Simulation summary

## CoAlO3 (R-3, #148), on the lattice of TiAlO3
DFT-r2SCAN results
remark: without LO-TO splitting
top optical phonon: 635 cm⁻¹